| Formula | Space group | Case | Theory | Change in volume [%] |
|---|---|---|---|---|
| ScAlN₂ | P3m1 | at 9 GPa | DFT (PBE) | -5.163 |